Simulation summary

At the ωB97M-V//r2SCAN+rVV10 level, the reaction O-H* + VOCl3 → O-VOCl2* + HCl (first ligand exchange) on hydroxylated monoclinic HfO2(-111), with 2.3 terminal OH and 2.3 bridging OH per nm² (1.31 nm² cell) (remark: r2SCAN+rVV10 missed its lab check on barriers; a lower path may exist; the path ends above the lowest product, and the step's own rise may be far lower; the products lie above the transition state; the saddle covers only part of the step; the saddle may be that of another motion) shows an overall activation energy, largest rise from any state to a later one, with desorption included of 0.56 eV.
At the ωB97X-D3(BJ) level, an intermediate of the gas-phase insertion HfF4 + SiF2 → Hf(SiF3)F3 (singlet, with both the old and the new bonds) shows a S_rel (298 K, 1 bar, separated reactants as zero) of -172.0 J/(mol K), a length of the extra hafnium-fluorine bond connecting the two reaction partners of 2.26 Å, an order of the additional hafnium-fluorine bond between the two reacting species from Mayer analysis of 0.30 and a Hirshfeld partial charge summed over the first reactant's atoms of -0.05 e.
According to ωB97M-V with measured sublimation enthalpies, the reaction WOCl4(g) + 2/3 CH3CH2OH(g) → W(s) + 1/3 CO2(g) + CO(g) + 4 HCl(g) (remark: this method missed its lab check) has a ΔH_rxn(298 K) of 1.84 eV.
According to r2SCAN+rVV10, a short-circuited TiN(111)/Hf0.5Zr0.5O2(001)/TiN(111) capacitor with a polar Pca2_1 film and N-terminated electrodes (ordered alloy, 8 cation layers thick, TiN (NaCl structure) strained to the film's in-plane lattice, single-domain state, abrupt interfaces, polarization zero at cubic fluorite) (remark: not checked against measurements) has an average out-of-plane polar cation–anion displacement in the bulk of 0.29 Å.